Calculated properties

According to PBEsol, tetragonal Ge3C (P-4m2, no. 115) has a density of states within about 0.2 eV of the Fermi energy of 0.110 states/eV per atom.
At the PET-OMAD-S (machine-learned potential) level, Zn5S2Te3 (R3m) (-1.5% uniaxial strain along [1-100]) shows a V/N of 24.2 Å3/atom.